Calculations on a single Hf adatom at a close-packed step on vicinal Pt(100) with RPBE (remark: the adatom is metastable, as it's lower once it enters or rearranges the surface) yield an energy at the lower step edge relative to the terrace of -0.425 eV.